Sr2IrNbO6 (space group P21/m)
functional: r²SCAN
elastic constant (C44): 59.3 GPa
elastic constant (C55): 120 GPa
elastic constant (C66): 55.5 GPa
elastic constant (C15): -13.7 GPa
elastic constant (C25): 22.2 GPa
elastic constant (C35): 18.2 GPa

YAgMo2O8 (space group P-1)
functional: r²SCAN
elastic constant (C11): 119 GPa
elastic constant (C12): 43.3 GPa
elastic constant (C13): 84.5 GPa
elastic constant (C22): 110 GPa
elastic constant (C23): 48.1 GPa
elastic constant (C33): 210 GPa

orthorhombic Ba$_{2}$Au$_{3}$Si (space group Pmm2, No. 25)
functional: r²SCAN
energy of formation: -0.7 eV per atom

Ta2RhAu (space group P4mm)
functional: r²SCAN
colour CIELAB (L*): 78
colour CIELAB (a*): -1
colour CIELAB (b*): -2
colour CIELAB (C*): 2